| formula | symmetry | theory | remark | energy of mixing from Sr6TiO8 and Ba6TiO8 in the Fm-3m structure [meV/atom] |
|---|---|---|---|---|
| TiSr4Ba2O8 | I4/mmm | DFT-PBEsol | doubtful: the cell and its end members may not have kept one structure | 28.80 |
| TiSrBa5O8 | Immm | SevenNet-l3i5+D3(BJ) (machine-learned potential) | doubtful: the cell and its end members may not have kept one structure | 14.89 |